Formula; Space group; System; Theory; γ_surf [J/m2]
PtAl4Ge; P4/mmm, tetragonal; (101) surface, 10.3 Å thin film; PET-MAD-S 1.6 (machine-learned potential); 1.10